According to DFT (r2SCAN), Mg2Ru5B4 [Pbam, No. 55] has a ruthenium 4d occupation number per atom of 7.4, a DOS-weighted average of E − E_F over occupied Ru 4d states of -2.79 eV, a boron 2p occupation number per atom of 2.5 and a DOS-weighted average of E − E_F over occupied B 2p states of -4.27 eV.
At the DFT (r2SCAN) level, Li2CrS3 [C2/c] shows a chromium 3d occupation number per atom of 4.7, a DOS-weighted average of E − E_F over occupied Cr 3d states of -2.16 eV, a sulfur 3p occupation number per atom of 4.8 and a DOS-weighted average of E − E_F over occupied S 3p states of -2.40 eV.
At the r2SCAN+U level, CaGe2VO7 [C2, No. 5] shows a germanium 4s occupation number per atom of 0.5, a Ge 4s-band center vs. VBM (occupied states) of -8.15 eV, a germanium 4p occupation number per atom of 0.9, a Ge 4p-band center vs. VBM (occupied states) of -5.06 eV, a vanadium 3d occupation number per atom of 2.9 and a V 3d-band center vs. VBM (occupied states) of -3.32 eV.
At the r2SCAN+U level, Sr2Pb2EuCu3O8 [P4/mmm, No. 123] shows a lead 6s occupation number per atom of 1.8, a Pb 6s-band center vs. VBM (occupied states) of -6.65 eV, a lead 6p occupation number per atom of 1.2, a Pb 6p-band center vs. VBM (occupied states) of -3.23 eV, a europium 5d occupation number per atom of 1.2 and a Eu 5d-band center vs. VBM (occupied states) of -3.75 eV.